ordered CuCl$_{0.5}$I$_{0.5}$ in Pmc2$_{1}$, #26 by GFN1-xTB (tight binding) → G$_{Hill}$ 14.93 GPa, E$_{Hill}$ 41.08 GPa